1. PdTeCl2 (P-1, No. 2): r²SCAN+rVV10 density 5.22 g/cm³, energy above competing phases 4 meV/atom, cohesive energy 3.05 eV/atom
2. Cd2Si2AsP3 (C2): r²SCAN density 4.27 g/cm³, energy above competing phases 3 meV/atom, cohesive energy 3.33 eV/atom
3. Pb7Bi4Se13 (C2/m, No. 12): r²SCAN+rVV10 density 7.87 g/cm³, energy above competing phases 6 meV/atom, cohesive energy 3.36 eV/atom; vs lab value: density = 7.96 g/cm³ (monoclinic, single crystal, 298 K, X-ray density)
4. P2O5 (Fdd2): r²SCAN+rVV10 density 2.74 g/cm³, energy above competing phases 14 meV/atom, cohesive energy 5.20 eV/atom; vs lab value: density = 2.72 g/cm³ (O-form, orthorhombic); P4O10 (phase not stated): cohesive energy = 1612.8 kcal/mol (crystalline, atomization enthalpy at 298 K, thermochemical enthalpies)
5. SrS3 (strontium trisulfide) (Aea2, No. 41): rev-vdW-DF2 density 3.12 g/cm³, energy above competing phases 22 meV/atom
6. AgCuTiTe3 (C2/m): r²SCAN+rVV10 density 6.79 g/cm³, energy above competing phases 37 meV/atom, cohesive energy 3.72 eV/atom
7. Y2BC2 (I4/mmm, No. 139): r²SCAN density 4.88 g/cm³, energy above competing phases 1 meV/atom, cohesive energy 6.53 eV/atom, states at Fermi level 0.46 per eV per atom
8. MgZn2S3 (Cmc21, No. 36): r²SCAN density 3.37 g/cm³, energy above competing phases 17 meV/atom, cohesive energy 3.45 eV/atom
9. Pr5As4S (I4/m, No. 87): r²SCAN density 6.25 g/cm³, energy above competing phases 0 meV/atom, states at Fermi level 0.20 per eV per atom
10. SrNb4O6 (P4/mmm): r²SCAN density 6.52 g/cm³, energy above competing phases 12 meV/atom, cohesive energy 6.69 eV/atom, states at Fermi level 0.21 per eV per atom
11. LiBaSb (P63/mmc, No. 194): r²SCAN+rVV10 density 4.66 g/cm³, energy above competing phases -69 meV/atom, cohesive energy 3.36 eV/atom
12. InSe3 (P1): r²SCAN+rVV10 density 5.05 g/cm³, energy above competing phases 63 meV/atom, cohesive energy 3.05 eV/atom
13. ordered BeSnAs1.5P0.5 (C2, No. 5): r²SCAN density 4.90 g/cm³, energy above competing phases 3 meV/atom, cohesive energy 3.51 eV/atom
14. Mg2Al2Se3S2 (P-3m1, No. 164): rev-vdW-DF2 density 3.36 g/cm³, energy above competing phases 4 meV/atom
15. In3Te2S2 (C2/m, No. 12): r²SCAN density 5.89 g/cm³, energy above competing phases 100 meV/atom, cohesive energy 3.02 eV/atom, states at Fermi level 0.23 per eV per atom
16. La2SiP (C2/m, No. 12): r²SCAN density 4.78 g/cm³, energy above competing phases 112 meV/atom, cohesive energy 5.18 eV/atom, states at Fermi level 0.37 per eV per atom
17. CrFe2As6 (P2/m, No. 10): r²SCAN density 7.06 g/cm³, energy above competing phases 20 meV/atom, cohesive energy 3.50 eV/atom, states at Fermi level 0.27 per eV per atom
18. Mn2CrSbO6 (P21/c, No. 14): r²SCAN density 5.96 g/cm³, energy above competing phases 83 meV/atom, cohesive energy 4.87 eV/atom
19. MnV4O12 (C2, No. 5): r²SCAN+U density 3.25 g/cm³, energy above competing phases 66 meV/atom
20. ordered MgTe0.75Se0.25 (P-4m2, No. 115): r²SCAN+rVV10 density 3.70 g/cm³, energy above competing phases 19 meV/atom, cohesive energy 3.31 eV/atom
21. Ba2LuO4 (I4/mmm): r²SCAN density 6.96 g/cm³, energy above competing phases 48 meV/atom, cohesive energy 5.81 eV/atom, states at Fermi level 0.61 per eV per atom
22. Au3Cd5 (I4/mcm, No. 140): r²SCAN density 12.10 g/cm³, energy above competing phases -1 meV/atom, cohesive energy 2.16 eV/atom, states at Fermi level 0.15 per eV per atom
23. Pr4Ge2Cl3 (P-3m1, No. 164): rev-vdW-DF2 density 5.33 g/cm³, energy above competing phases 15 meV/atom, states at Fermi level 0.31 per eV per atom
24. CaY2Se3 (P-3m1, No. 164): r²SCAN density 5.12 g/cm³, energy above competing phases -3 meV/atom, cohesive energy 5.11 eV/atom, states at Fermi level 0.31 per eV per atom